| formula | space group | functional | result |
|---|---|---|---|
| rhombohedral Ba3IrPt | R-3m | r²SCAN+rVV10 | (ρλ)_max (worst transport axis) 207 ×10⁻¹⁶ Ω m²; transport spin polarisation -6 % |
| tetragonal GaLaRh2Sn | P4/nmm | r²SCAN | (ρλ)_max (worst transport axis) 29.0 ×10⁻¹⁶ Ω m² |
| rhombohedral La4S3 | R-3m | r²SCAN+rVV10 | (ρλ)_max (worst transport axis) 200 ×10⁻¹⁶ Ω m² |
| orthorhombic As2CaRh | Pnma | r²SCAN | (ρλ)_max (worst transport axis) 124 ×10⁻¹⁶ Ω m² |
| tetragonal Ca2Ga4IrNi3 | P-4m2 | r²SCAN | (ρλ)_max (worst transport axis) 21.7 ×10⁻¹⁶ Ω m² |
| tetragonal PdPt3Sb4Sr2 | P-4m2 | r²SCAN | (ρλ)_max (worst transport axis) 37.3 ×10⁻¹⁶ Ω m² |
| rhombohedral Hf2V3W | R-3m | r²SCAN | (ρλ)_max (worst transport axis) 10.8 ×10⁻¹⁶ Ω m²; transport spin polarisation 6 % |
| WFeNi2 | I-4m2 | r²SCAN | (ρλ)_max (worst transport axis) 10.1 ×10⁻¹⁶ Ω m²; transport spin polarisation -1 % |